Ba$_{2}$PtO$_{2}$H$_{2}$S$_{2}$ [C2/m] was studied in HSE06, where its computed direct gap E$_{g}$^dir equals 2.71 eV.
Within r²SCAN, Ga$_{2}$BiLaO$_{6}$ [Cmc2$_{1}$] is found to have an energy of the next band above the CBM at the same k-point, relative to the CBM of 0.02 eV, a minimum energy spacing between the highest and second-highest valence bands near the band edge of 0.27 eV, a smallest principal effective mass of holes of 1.03 m_0, a m$_{h}$* along the heaviest direction of 3.06 m_0, an absolute VBM offset between spin channels of 0.00 eV and an energy separation to the next band at the valence band maximum of 0.47 eV.